First-principles data

## monoclinic Sn3Si5 in Pm, monoclinic, substitutional bismuth on the tin site (Bi_Sn) (site 1 of 3), on 1 of 12 sublattice sites
DFT-r2SCAN results
remark: doubtful: it includes the strain energy of another functional's geometry
substitution energy: 1.16 eV

## monoclinic Sr2Zr3O8 in C2/m, monoclinic, substitutional hafnium on the zirconium site (Hf_Zr) (site 2 of 2), on 1 of 6 sublattice sites
r2SCAN-L results
remark: doubtful: it includes the strain energy of another functional's geometry
substitution energy: -0.40 eV

## tetragonal MgPd2Cu in I4/mmm, tetragonal, substitutional cadmium on the palladium site (Cd_Pd) (site 1 of 2), on 1 of 16 sublattice sites
DFT-r2SCAN results
substitution energy: 0.89 eV

## B20 PtAl in P2_13, cubic, substitutional ruthenium on the platinum site (Ru_Pt), on 1 of 16 sublattice sites
DFT-HSE06 results
remark: doubtful: it includes the strain energy of another functional's geometry
substitution energy: 1.52 eV

## monoclinic Ag2CdSnSe4 in Pm, monoclinic, substitutional zinc on the cadmium site (Zn_Cd), on 1 of 4 sublattice sites
DFT (LDA) results
remark: doubtful: it includes the strain energy of another functional's geometry
substitution energy: -0.41 eV

## HfSn3S5Se3 in Cm, Br substituting for Se (site 2 of 3), 1 in 6
DFT-r2SCAN results
substitution energy: -0.40 eV

## tetragonal MgPd14Sb in P4/mmm, tetragonal, substitutional cadmium on the palladium site (Cd_Pd) (site 1 of 5), on 1 of 28 sublattice sites
OFR2 results
remark: doubtful: it includes the strain energy of another functional's geometry
substitution energy: -0.93 eV

## fluorite-type NiSi2, substitutional platinum on the silicon site (Pt_Si), on 1 of 32 sublattice sites
r2SCAN+SOC results
substitution energy: -1.32 eV

## triclinic Cu4Ga3AlSe8 in P1, triclinic, substitutional phosphorus on the selenium site (P_Se) (site 4 of 8), on 1 of 16 sublattice sites
DFT-PBEsol results
substitution energy: 0.84 eV

## akimotoite (MgSiO3) in R-3, Re substituting for Mg, 1 in 14
BLYP results
remark: doubtful: it includes the strain energy of another functional's geometry
substitution energy: 8.32 eV

## rhombohedral Sr4HgPb2 in R-3m, rhombohedral, substitutional scandium on the strontium site (Sc_Sr) (7-fold site), on 1 of 16 sublattice sites
r2SCAN+rVV10 results
substitution energy: 1.39 eV

## cubic perovskite BaMoO3 in Pm-3m, Si substituting for Mo, 1 in 8
r2SCAN+D3(BJ) results
remark: doubtful
substitution energy: -0.66 eV

## trigonal CsRbCd2P2 in P-3m1, trigonal, substitutional carbon on the phosphorus site (C_P), on 1 of 8 sublattice sites
DFT-r2SCAN results
substitution energy: 4.73 eV

## orthorhombic La2AgCu3 in Fmmm, orthorhombic, substitutional gold on the silver site (Au_Ag), on 1 of 6 sublattice sites
AM05 results
remark: doubtful: it includes the strain energy of another functional's geometry
substitution energy: -1.01 eV

## ilmenite-type LiNbO3 in R-3, Se substituting for O, 1 in 24
SevenNet-0 (machine-learned potential) results
substitution energy: 3.59 eV

## ScZrGa4 in F-43m, Ti substituting for Zr, 1 in 4
MS1 results
remark: doubtful: it includes the strain energy of another functional's geometry
substitution energy: 0.68 eV

## Au3Cu in Pm-3m, Al substituting for Au, 1 in 24
r2SCAN+SOC results
remark: doubtful: it includes the strain energy of another functional's geometry
substitution energy: -0.88 eV

## hexagonal CaCu2Ga3 in P6/mmm, hexagonal, substitutional palladium on the copper site (Pd_Cu), on 1 of 12 sublattice sites
DFT-r2SCAN results
substitution energy: -1.02 eV

## tetragonal In2SnS in I-42d, tetragonal, substitutional arsenic on the tin site (As_Sn), on 1 of 8 sublattice sites
PET-OMAD-S+D3(BJ) (machine-learned potential) results
substitution energy: -0.31 eV

## BaHf3N4 in P63/mmc, Cl substituting for N (3-fold site), 1 in 24
r2SCAN+SOC results
remark: doubtful: it includes the strain energy of another functional's geometry
substitution energy: 1.94 eV

## Ag6SiSO8 in I41/amd, Hg substituting for Ag (5-fold site), 1 in 12
r2SCAN+D3(BJ) results
substitution energy: 0.27 eV

## tetragonal CaZn4Ge3 in P4/mmm, tetragonal, substitutional gallium on the germanium site (Ga_Ge) (5-fold site), on 1 of 12 sublattice sites
PBEsol+D3(BJ) results
remark: doubtful: it includes the strain energy of another functional's geometry
substitution energy: -0.20 eV

## tetragonal CaRhGe3 in I4mm, tetragonal, substitutional cadmium on the calcium site (Cd_Ca), on 1 of 5 sublattice sites
DFT-HSE06 results
substitution energy: 2.80 eV

## trigonal Mg6Rh2Pd in P-3m1, trigonal, substitutional tin on the magnesium site (Sn_Mg) (next to 3 Mg, 1 Pd and 3 Rh), on 1 of 24 sublattice sites
DFT-HSE06 results
substitution energy: -0.24 eV

## tetragonal BeAg2SiTe4 in I-4, tetragonal, substitutional zinc on the silver site (Zn_Ag) (site 1 of 2), on 1 of 16 sublattice sites
r2SCAN+D3(BJ)-ATM+SOC results
remark: doubtful: it includes the strain energy of another functional's geometry
substitution energy: 0.56 eV

## Mg2VO4 in Fd-3m, Ga substituting for Mg, 1 in 8
DFT-PBEsol results
substitution energy: 2.74 eV

## hexagonal Ni2Ge in P6_3/mmc, hexagonal, substitutional gold on the nickel site (Au_Ni) (14-fold site), on 1 of 24 sublattice sites
DFT-PBEsol results
substitution energy: 1.08 eV

## R-phase BiFeO3, substitutional tantalum on the bismuth site (Ta_Bi), on 1 of 8 sublattice sites
r2SCAN+rVV10 results
substitution energy: -2.88 eV

## monoclinic Mn2VPO7 in Cm, monoclinic, substitutional aluminum on the manganese site (Al_Mn), on 1 of 8 sublattice sites
DFT-PBEsol results
remark: doubtful: the cell isn't fully relaxed
substitution energy: -2.81 eV

## hexagonal CaAuP in P6_3/mmc, hexagonal, substitutional tin on the phosphorus site (Sn_P), on 1 of 8 sublattice sites
MACE-MPA-0 (machine-learned potential) results
substitution energy: 1.00 eV

## monoclinic Sc3GaN4 in C2/m, monoclinic, substitutional germanium on the gallium site (Ge_Ga), on 1 of 4 sublattice sites
DFT-PBEsol results
substitution energy: 1.10 eV

## ScPd2Cu in P4/mmm, Zn substituting for Cu, 1 in 8
DFT-HSE06 results
substitution energy: 0.18 eV